First-principles data

Formula  Symmetry  System  Method  Remark  Result  lab value
Mg5AgZn2  Fmmm  neutral Mg-site vacancy (14-fold site), 32-site supercell  DFT-PBEsol  -  DOS within ~0.4 eV of EF 0.327 states/eV per atom  -
La2OSe2  Cmcm  -  DFT-HSE06  -  calculated E_gap 1.34 eV  -
VMoRu  P4/nmm  (110) facet, 8.5 Å thin film  DFT-HSE06  -  DOS within ~0.2 eV of EF 0.530 states/eV per atom  -
CrVO4-type AlPO4  -  Ge atom occupying a P lattice site, 1-in-8 replacement  vdW-DF2  -  total spin moment ms of the cell 1.003 μ_B; largest local magnetic moment (spin contribution) 0.246 μ_B  -
In7P2Sb5  P1  neutral In vacancy (site 2 of 7), 28-atom cell, from the pure elements  DFT (LDA)  doubtful: it includes the strain energy of another functional's geometry  defect formation energy 2.88 eV  -
WRuNi2  I-4m2  (100) facet, 3.7 Å thin film  DFT-HSE06  -  calculated E_gap 0.00 eV  -
Sr2MgP2  Cmc21  -  DFT-PBEsol  -  CBM effective mass 0.36 m0  -
thiospinel Sc2MnS4  -  neutral S-site vacancy, 28-atom supercell, referenced to the pure elements  DFT-PBEsol  not the ground state; doubtful: the cell isn't fully relaxed  defect formation energy 3.73 eV  -
TlInF3  C2/m  (010) facet, 4.4 Å thin film  DFT-r2SCAN  -  calculated minimum vertical band gap 3.724 eV  -
PdSnSe4  C2/m  atomically thin sheet, 4-layer-thick film  r²SCAN+D3(BJ)  -  conduction band minimum below the vacuum level 5.15 eV  -
orthorhombic LuFeO3  Pnma  -  DFT-HSE06  -  calculated E_gap 2.18 eV  optical gap 2.06 eV (orthorhombic perovskite, powder, direct-transition Tauc fit, UV-vis absorbance)
Zr6Cu2PN  C2/m  -  DFT-HSE06  -  calculated E_gap 0.00 eV  -
BaAgSi  P2_13  Sr atom occupying a Ba lattice site, 1-in-8 replacement  DFT-r2SCAN  -  DOS within ~0.4 eV of EF 0.489 states/eV per atom  -
InBN2  I-42d  (110) surface, 4.8 Å film  HSEsol  -  E_vac − E_VBM 5.24 eV  -
LaMnSiN  P4/nmm  Fe atom occupying a Mn lattice site, 1-in-8 replacement  DFT-r2SCAN  -  substitution energy E_sub -0.25 eV  -
Zn3Al2Sn3N8  Pm  -  DFT-r2SCAN  -  unit-cell parameter a 5.764 Å; cell length b 3.336 Å; c-axis length 10.77 Å  -
Ga7P6As  R3m  Zn atom occupying a Ga lattice site (site 6 of 7), 1-in-21 replacement  DFT-r2SCAN  -  substitution energy E_sub 0.89 eV  -
CaLa9Y2  P4/mmm  neutral Ca-on-La antisite (site 1 of 4), 24-atom cell  r²SCAN+SOC  -  DOS within ~0.4 eV of EF 1.427 states/eV per atom  -
Sc2NiGa  -  (110)-oriented film, ~9 Å thick, indexed on the ordered crystal's axes, outermost Ni replaced by Co  DFT-PBEsol  -  DOS within ~0.2 eV of EF 0.821 states/eV per atom  -
GdPd2In  Fm-3m  (110) surface, 7.1 Å film  HISS  doubtful: it includes the strain energy of another functional's geometry  γ_surf 0.98 J/m2  -
La4N2O3  C2/m  neutral O interstitial, 45-site supercell  TASK  -  calculated max. energy gap near EF 2.678 eV; calculated HOMO-LUMO gap 2.678 eV  -
Sr6Cd4GeP7  Cm  far pair  DFT-PBEsol  doubtful: the reference from which the result counts may be unsound  pair association energy (negative favors association) 0.474 eV  -
Nb8Fe  Fmmm  (001) facet, 6.8 Å thin film  DFT-HSE06  -  DOS within ~0.2 eV of EF 0.748 states/eV per atom; spin polarisation near the Fermi level 1.58 %; largest local magnetic moment (spin contribution) 2.971 μ_B  -
BaAg3Sb2  P-1  neutral N in an interstitial position, 24-atom supercell, referenced to the pure elements  DFT-PBEsol  -  defect formation energy 1.18 eV  -
CsTl2NbTe4  I-42m  (100) facet, 8.2 Å thin film  DFT-HSE06  -  E_vac − E_VBM 5.72 eV  -
Ti2FeIn  P4/mmm  -  DFT-r2SCAN  -  formation energy -0.15 eV atom⁻¹  -
Mg6CuGaO8  P4/mmm  -  DFT-HSE06  -  DOS within ~0.4 eV of EF 0.014 states/eV per atom  -
BaTiNiAs2  I-4m2  (100) facet, 8.0 Å thin film  r²SCAN+rVV10  -  magnetic moment per atom 0.16 Bohr magnetons per atom  -
SrCaNiZn  R3m  (11-20) facet, 4.2 Å thin film  r²SCAN+rVV10  -  calculated E_gap 0.00 eV  -
MnAu8Cu2  C2/m  -  DFT-PBEsol  -  magnetic moment per atom 0.37 Bohr magnetons per atom  -
PdIn4  P4/nbm  (101) facet, 4.3 Å thin film  DFT (LDA)  -  vacuum work function 4.28 eV  -
KPF6  R-3  O atom occupying a F lattice site, 16.7% O doping  DFT-r2SCAN  -  unit-cell parameter a 7.183 Å; c-axis length 7.096 Å; average distance from the dopant site to its nearest neighbor 1.657 Å; volume change per atom 1.807 %  -